r²SCAN run on Sr7Ge3N2 (#65) finished: DOS(EF) = 0.21 per eV per atom
r²SCAN run on Sc2CuAu2ZnAl2 (#115) finished: DOS(EF) = 0.21 per eV per atom
r2SCAN+rVV10 run on Tl8HgO4 (#12) finished: DOS(EF) = 0.007 per eV per atom
r2SCAN+rVV10 run on Sr2CoN (#123) finished: DOS(EF) = 0.51 per eV per atom
r²SCAN run on Y2AsP (P4/mmm) finished: DOS(EF) = 0.072 per eV per atom
r²SCAN run on MgNb3Fe8 (R3m) finished: DOS(EF) = 0.82 per eV per atom
r²SCAN run on BaPdZnSn2 (#129) finished: DOS(EF) = 0.40 per eV per atom
r²SCAN run on Bi4Ir6O19 (#197) finished: DOS(EF) = 0.21 per eV per atom